Calculated properties

BaPbMgBr$_{6}$ in P$\bar{3}$1c was studied in r2SCAN+rVV10, where its mean net atomic charge of Ba from Bader analysis equals 1.60 e, its mean net atomic charge of Pb from Bader analysis equals 1.22 e, its mean net atomic charge of Mg from Bader analysis equals 1.72 e and its mean net atomic charge of Br from Bader analysis equals -0.76 e. Rb₂UCl₅F in Cm was studied in r2SCAN+U, where its E$_{hull}$ equals 26 meV/atom and its theoretical density equals 3.54 g/cc. Within r2SCAN+U, Ac$_{2}$CoMnO$_{6}$ in Fm$\bar{3}$m is found to have a T$_{Curie}$ of 352 K, a T$_{ord}$ (mean field) of 527 K, a θ$_{CW}$ of 527 K, a magnon bandwidth of 206 meV, a spin-wave stiffness constant D of 170 meV Å² and an exchange stiffness of 3.3 pJ/m. Within r2SCAN shifted to the HSE06 gap, Bi$_{3}$ScCr$_{2}$O$_{12}$ in C2/c is found to have a n$_{b}$(589 nm) of 2.44, a n at 589 nm along the indicatrix axis 32° from the crystallographic c axis of 2.53 and a refractive index at 589 nm in a direction 19° from the a axis of 2.57. Within r2SCAN+U, Li$_{3}$WF$_{7}$ in R3m is found to have a mean net atomic charge of Li from Bader analysis of 0.93 e, a mean net atomic charge of W from Bader analysis of 2.75 e and a mean net atomic charge of F from Bader analysis of -0.79 e. Sc$_{2}$RhPtGa$_{4}$ in Amm2 was studied in r²SCAN, where its total DOS at the Fermi energy calculated with SOC equals 0.50 per eV per atom. MgPdZn$_{2}$ in I4/mmm was studied in r²SCAN, where its ε$_{2}$^inter(3 eV) equals 11 and its ε$_{2}$^inter(5 eV) equals 5.9. NbZn$_{5}$ in Cmmm was studied in r²SCAN, where its occupation n_4d per Nb atom equals 5.4, its band center ε_4d − E$_{F}$ of occupied Nb states equals -1.90 eV, its occupation n_3d per Zn atom equals 10 and its band center ε_3d − E$_{F}$ of occupied Zn states equals -7.55 eV. Ba$_{2}$AsAt in R$\bar{3}$m was studied in r2SCAN+rVV10, where its m$_{e}$* (DOS) equals 1.1 m0, its N$_{c}$ at room temperature equals 2.9e+19 per cm³, its energy separation to the next conduction band equals 1.57 eV, its hole eff. mass equals 4.3 m0, its density-of-states mass m$_{d}$* for holes equals 8.4 m0 and its N$_{v}$ at room temperature equals 6.1e+20 per cm³. PaSc$_{3}$Ru$_{3}$ in R3m was studied in r²SCAN, where its Drude plasma frequency equals 1.45 eV, its root-mean-square Fermi velocity equals 1.84 ×10⁵ m/s, its λ × ρ$_{0}$ equals 47.7 ×10⁻¹⁶ Ω m², its minimum plasma frequency equals 1.35 eV, its highest plasma frequency ω$_{p}$ in any direction equals 1.49 eV and its electrical resistivity times electron mean free path (ρ·λ) for transport along the best axis equals 45.9 ×10⁻¹⁶ Ω m². luzonite-type In$_{0.25}$Ga$_{0.75}$N was studied in r²SCAN, where its pressure coefficient of the band gap dE_g/dP equals 30.7 meV/GPa, its calculated hydrostatic deformation potential of the gap (dE_g/dlnV) equals -5.50 eV, its calculated hydrostatic deformation potential of the lowest direct gap (dE/d ln V) equals -5.50 eV and its K equals 179 GPa. Within r²SCAN, La6AuSi2 in Immm is found to have a theoretical density of 6.64 g/cc. Yb$_{2}$Te$_{4}$SO$_{14}$ in P$\bar{1}$ was studied in r²SCAN, where its m$_{e}$* (DOS) equals 22 m0, its N$_{c}$ at room temperature equals 2.5e+21 per cm³, its CB1–CB2 separation within the CBM spin channel equals 0.27 eV, its hole eff. mass equals 9.1 m0, its density-of-states mass m$_{d}$* for holes equals 8.3 m0 and its N$_{v}$ at room temperature equals 6e+20 per cm³. Within HSE06, La$_{4}$CuNiO$_{8}$ in C2/m is found to have a calculated band gap of 2.74 eV. KPt3AlO8 in Cm was studied in r²SCAN, where its potassium electric field gradient (V$_{zz}$) equals 3.03 ×10²¹ V/m², its asymmetry parameter η of the K EFG tensor equals 0.37, its K quadrupolar coupling magnitude equals 4.42 MHz, its highest pure quadrupole resonance frequency of potassium equals 2.26 MHz, its aluminum electric field gradient (V$_{zz}$) equals 1.11 ×10²¹ V/m² and its asymmetry parameter η of the Al EFG tensor equals 0.65. Within r²SCAN, Ti4VBi2 in I4/mcm is found to have a N_3d(E$_{F}$) of Ti in states/(eV·Ti atom) of 1.19, a N_3d(E$_{F}$) of V in states/(eV·V atom) of 0.27, a N_6s(E$_{F}$) of Bi in states/(eV·Bi atom) of 0.006 and a N_6p(E$_{F}$) of Bi in states/(eV·Bi atom) of 0.21. Within r2SCAN+rVV10, KTl$_{3}$In$_{2}$I$_{6}$ in C2/m is found to have an occupation n_3p per K atom of 6.0, a K 3p-band center vs. VBM (occupied states) of -13.71 eV, an occupation n_6s per Tl atom of 2.0, a Tl 6s-band center vs. VBM (occupied states) of -4.62 eV, an occupation n_6p per Tl atom of 0.9 and an occupation n_5s per In atom of 1.9. C$_{11}$H$_{16}$ClNO$_{2}$ in P$\bar{1}$ was studied in r2SCAN+rVV10 shifted to the HSE06 gap, where its E$_{onset}$ (direct absorption, α = 1/μm) equals 4.42 eV, its calculated onset energy in excess of the band gap E$_{g}$ equals 0.00 eV, its E$_{onset}$ (direct absorption, α = 10/μm) equals 4.46 eV, its direct optical absorption coefficient α at λ = 589 nm equals 0.00 per μm and its ideal solar cell efficiency for a 0.5 μm thick absorber with direct absorption only equals 0.0 %. Eu$_{2}$GdUO$_{6}$ in Fm$\bar{3}$m was studied in r2SCAN+U, where its μ_0M_s equals 1.55 T. CsZr2(AsO4)3 in R-3c was studied in r²SCAN, where its E$_{hull}$ equals 0.0 meV/atom, its cohesive energy per atom equals 5.33 eV/atom and its theoretical density equals 4.09 g/cc. ordered Hf$_{2}$CoAs$_{0.5}$P$_{0.5}$ in Pm was studied in r²SCAN, where its average atomic basin volume of hafnium from Bader analysis equals 14.2 Å³, its average atomic basin volume of cobalt from Bader analysis equals 17.4 Å³, its average atomic basin volume of arsenic from Bader analysis equals 21.1 Å³ and its average atomic basin volume of phosphorus from Bader analysis equals 19.8 Å³. CsTlAgBr$_{6}$ in C2 was studied in r2SCAN+rVV10, where its mean atomic volume equals 38.3 A^3/atom. Within r2SCAN+rVV10, As$_{4}$O$_{5}$Cl$_{2}$ in P2$_{1}$/c is found to have a shortest As–O distance of 1.75 angstrom and a shortest As–Cl distance of 2.28 angstrom. KRaCl3 in R-3 was studied in r2SCAN+rVV10, where its electron mass m* in the basal (ab) plane equals 0.50 m0 and its electron effective mass along [001] equals 0.45 m0.